Calculated properties

We ran rev-vdW-DF2 on the in-layer H interstitial in free-standing InSe monolayer (remark: one charge is never the lowest in HSE06 (negative U); such values missed their lab check) and found that its (+/0) donor level above the valence band is 1.32 eV, its (+/0) donor level below the conduction band is 0.14 eV, its (+1/0) transition level referenced to vacuum is -4.84 eV, its (0/-) acceptor level above the valence band is 1.00 eV, its (0/-) acceptor level below the conduction band is 0.46 eV and its (0/-1) transition level referenced to vacuum is -5.16 eV. We ran r²SCAN+rVV10 on an adsorbed F adatom on a free-standing single puckered layer of GeS (remark: one charge is never the lowest in HSE06 (negative U); such values missed their lab check) and found that its (+/0) donor level above the valence band is 0.91 eV, its (+/0) donor level below the conduction band is 1.07 eV, its (+1/0) transition level referenced to vacuum is -4.42 eV, its (0/-) acceptor level above the valence band is 0.70 eV, its (0/-) acceptor level below the conduction band is 1.28 eV and its (0/-1) transition level referenced to vacuum is -4.63 eV. When substitutional sulfur (S_Si) in Si (total spin moment of 0 μB in the +2 charge state and 1 μB in the +1 charge state) is calculated with DD-r²SCAN, the (2+/+) double donor level above the valence band is 0.46 eV and the (2+/+) double donor level below the conduction band is 0.69 eV. As measured, Si (Fd-3m) has a defect level below the conduction band of 318 meV (for S, double donor, neutral state D0 (0/+), substitutional) and a defect level below the conduction band of 0.3 eV (for S, double donor, first donor level, substitutional site). We ran G0W0@r²SCAN + r²SCAN relaxation energies on a gold-for-hafnium substitution (Au_Hf) in polar orthorhombic HfO2 (space group #29) (remark: spin-orbit coupling matters here, and is left out; less sure for a partly filled d or f shell; the host's gap may be too narrow; not converged with the cell's size; not checked against measurements) and found that its (+/0) donor level above the valence band is 1.27 eV, its (0/-) acceptor level above the valence band is 1.48 eV, its (-/2-) double acceptor level above the valence band is 2.93 eV and its (2-/3-) triple acceptor level above the valence band is 3.40 eV. We ran r²SCAN+rVV10 with spin–orbit coupling on an adatom of Hf on free-standing monolayer 1T-HfSe2 (remark: such values missed their lab check) and found that its (2+/+) double donor level above the valence band is 0.15 eV, its (2+/+) double donor level below the conduction band is 0.63 eV, its (+2/+1) transition level referenced to vacuum is -5.56 eV, its (+/0) donor level above the valence band is 0.32 eV, its (+/0) donor level below the conduction band is 0.46 eV and its (+1/0) transition level referenced to vacuum is -5.39 eV. We ran r²SCAN with HSE06 band edges on a tungsten-for-titanium substitution (W_Ti) in Pb2ZrTiO6 (space group #160) (remark: spin-orbit coupling matters here, and is left out; less sure for a partly filled d or f shell; a charge may not be stable; the host's gap is unsure) and found that its (2+/+) double donor level above the valence band is 2.97 eV, its (2+/+) double donor level below the conduction band is 0.91 eV, its (+/0) donor level above the valence band is 3.20 eV and its (+/0) donor level below the conduction band is 0.67 eV. When a hafnium-for-beryllium substitution (Hf_Be) in alpha-BeO is calculated with G0W0@r²SCAN + r²SCAN relaxation energies (remark: spin-orbit coupling matters here, and is left out; less sure for a partly filled d or f shell; an unsure finite-size correction; the host's gap may be too narrow; not converged with the cell's size; not checked against measurements), the (2+/+) double donor level above the valence band is 6.57 eV, the (-/3-) transition level above the valence band is 9.32 eV and the (3-/4-) transition level above the valence band is 9.62 eV. We ran dielectric-dependent range-separated hybrid r²SCAN on Cu adatom defect on a suspended 1T-HfS2 monolayer (remark: a shallow level, mostly set by the cell's size; depends on the cell's size; such values missed their lab check) and found that its (+/0) donor level above the valence band is 2.34 eV, its (+/0) donor level below the conduction band is 0.71 eV and its (+1/0) transition level referenced to vacuum is -5.15 eV. When a magnesium-for-indium substitution (Mg_In) in ordered In0.125Al0.875N (space group #8) (atomically ordered alloy) is calculated with HSE06 (remark: the host's gap may be too narrow; not checked against measurements), the (0/-) acceptor level above the valence band is 0.65 eV and the (0/-) acceptor level below the conduction band is 3.90 eV. We ran r²SCAN with HSE06 band edges on a platinum-for-aluminum substitution (Pt_Al) in AlN (remark: spin-orbit coupling matters here, and is left out; less sure for a partly filled d or f shell; the host's gap may be too narrow) and found that its (-/2-) double acceptor level above the valence band is 3.72 eV and its (-/2-) double acceptor level below the conduction band is 1.88 eV. We ran r²SCAN with HSE06 band edges on a magnesium-for-silicon substitution (Mg_Si) in sinoite (Si2ON2) (remark: a charge may not be stable; an unsure finite-size correction; the carriers may be the host's own; the host's gap may be too narrow; the carriers probably lie mostly on the host's atoms) and found that its (4+/2+) transition level above the valence band is 0.30 eV and its (4+/2+) transition level below the conduction band is 6.31 eV. We ran PBEsol on r²SCAN geometries on a single interstitial Al atom in a-La2Si2O7 (lowest-energy site per supercell, averaged over supercells) (remark: not checked against measurements; a learned potential made the glass) and found that its (3+/+) transition level above the valence band is 3.13 eV. When interstitial C in GeAsSe (space group Pnna) is calculated with G0W0@r²SCAN + r²SCAN+rVV10 relaxation energies (remark: a lower state may be missing; a charge may not be stable; not converged with the cell's size; not checked against measurements), the (0/-) acceptor level above the valence band is 1.89 eV. We ran r²SCAN+rVV10 on free-standing 2H-WTe2 monolayer with Te at the W site (remark: such values missed their lab check) and found that its (-/2-) double acceptor level above the valence band is 1.41 eV, its (-/2-) double acceptor level below the conduction band is -0.24 eV and its (-1/-2) transition level referenced to vacuum is -3.47 eV. We ran DD-RSH-CAM on a gallium-for-germanium substitution (Ga_Ge) in rutile GeO2 (space group #136) (remark: a lower state may be missing; the host's gap may be too wide; this method missed its lab check) and found that its (+/0) donor level above the valence band is 0.41 eV, its (+/0) donor level below the conduction band is 4.82 eV, its (0/-) acceptor level above the valence band is 1.43 eV and its (0/-) acceptor level below the conduction band is 3.80 eV. We ran r²SCAN+rVV10 with HSE06 band edges on a manganese-for-gallium substitution (Mn_Ga) in GaSb (remark: an unsure finite-size correction; spin-orbit coupling matters here, and is left out; less sure for a partly filled d or f shell; this method missed its lab check) and found that its (0/-) acceptor level above the valence band is 0.12 eV and its (0/-) acceptor level below the conduction band is 0.76 eV.